Calculated properties

4H-SiC, Pd_Si defect, 2b site, CN = 4 (C), d_avg = 1.89 Å by HSE06 => distance from the Pd atom to its nearest neighbour, C (charge -1) 2.07 Å, displacement of the Pd atom from the lattice site (charge -1) 0.01 Å, distance from the Pd atom to its nearest neighbour, C (charge -2) 2.09 Å, displacement of the Pd atom from the lattice site (charge -2) 0.03 Å